First-principles data

- AgCuSn2 (space group P3m1): revPBE+D3(BJ) (remark: doubtful: it includes the strain energy of another functional's geometry) formation enthalpy 0.16 eV atom⁻¹
- kotulskite (PdTe) (space group P63/mmc): PET-OMat-S (machine-learned potential) formation enthalpy -0.37 eV atom⁻¹ [experimental value: formation enthalpy -9 kcal/mol (298 K)]
- Al3Ba2H3Si3Sr (space group R3): PET-OMAD-S (machine-learned potential) formation enthalpy -0.47 eV atom⁻¹
- L12 Ag3Au: SCAN (remark: doubtful: it includes the strain energy of another functional's geometry) formation enthalpy -0.07 eV atom⁻¹
- ordered Cd0.75Hg0.25S (space group Cm): PET-OMAD-S (machine-learned potential) formation enthalpy -0.52 eV atom⁻¹
- CNbV (space group P3m1): PBEsol formation enthalpy -0.49 eV atom⁻¹
- NTiW (space group P4/nmm): PBEsol formation enthalpy -0.40 eV atom⁻¹
- Al2InN3 (space group P-3m1): PBEsol formation enthalpy -0.75 eV atom⁻¹
- Rb2PbCl6 (space group Fm-3m): r2SCAN formation enthalpy -1.55 eV atom⁻¹ [experimental value: formation enthalpy -1293 kJ/mol, or -1.489 eV/atom (single crystal, 298 K)]
- Mo5Pt2Ti (space group P-4m2): r2SCAN formation enthalpy -0.24 eV atom⁻¹
- C3Ta2Ti (space group I4/mmm): RPBE formation enthalpy -0.77 eV atom⁻¹
- CoO2Pt delafossite: LDA (remark: doubtful: it includes the strain energy of another functional's geometry) formation enthalpy -1.12 eV atom⁻¹
- Al2PtRh (space group P4/mmm): MACE-MPA-0 (machine-learned potential) formation enthalpy -1.01 eV atom⁻¹
- LuAuSn (space group P63mc): PBEsol formation enthalpy -0.79 eV atom⁻¹
- ordered Ga0.5In0.5N (space group P-4m2): PBE formation enthalpy -0.10 eV atom⁻¹
- Li2CuSb (space group F-43m): PBEsol formation enthalpy -0.43 eV atom⁻¹
- Al2As2GaP (space group I-4m2): PET-OMAD-S (machine-learned potential) formation enthalpy -0.43 eV atom⁻¹
- CHfNNb (space group P3m1): PBEsol formation enthalpy -1.16 eV atom⁻¹
- IrRu (space group P-3m1): PBEsol formation enthalpy -0.02 eV atom⁻¹
- AuZn2 (space group Fm-3m): PBE+D3 formation enthalpy -0.15 eV atom⁻¹
- titanium monoaluminide (TiAl) (space group P-3m1): LDA formation enthalpy -0.16 eV atom⁻¹ [experimental value: TiAl (P4/mmm): formation enthalpy -17.4 kcal/mol, or -0.377 eV/atom (298 K)]
- Al2AsGaSb2 (space group I-4m2): PET-OMAD-S+D3(BJ) (machine-learned potential) formation enthalpy -0.13 eV atom⁻¹
- D022 NbPd3 (space group I4/mmm): PBEsol formation enthalpy -0.47 eV atom⁻¹
- HfZr2N3 (space group I4/mmm): optB88-vdW (remark: doubtful: it includes the strain energy of another functional's geometry) formation enthalpy -2.00 eV atom⁻¹
- CNb2Ru (space group P6_3/mmc): MACE-MPA-0 (machine-learned potential) formation enthalpy -0.34 eV atom⁻¹
- Al2N4ScY (space group P4mm): LDA formation enthalpy -1.70 eV atom⁻¹
- alpha-ThSi2-type lanthanum disilicide: r2SCAN (remark: doubtful: it includes the strain energy of another functional's geometry) formation enthalpy -0.70 eV atom⁻¹ [experimental value: formation enthalpy -183 kJ/mol (298 K)]
- Cu2NbTi (space group Pmmm): vdW-DF2 formation enthalpy 0.03 eV atom⁻¹
- rock-salt hafnium(IV) carbide (space group Fm-3m): PET-OMAD-S (machine-learned potential) formation enthalpy -1.01 eV atom⁻¹ [experimental value: formation enthalpy -230.3 kJ/mol (B1, 298 K)]
- SrB6 (space group Pm-3m): r2SCAN+rVV10 (remark: doubtful: it includes the strain energy of another functional's geometry) formation enthalpy -0.53 eV atom⁻¹ [experimental value: formation enthalpy -50.4 kcal/mol (298 K)]
- Ti3W5 (space group R32): AM05 formation enthalpy 0.07 eV atom⁻¹
- BaSrNBr (space group P2/m): LDA (remark: doubtful: it includes the strain energy of another functional's geometry) formation enthalpy -1.54 eV atom⁻¹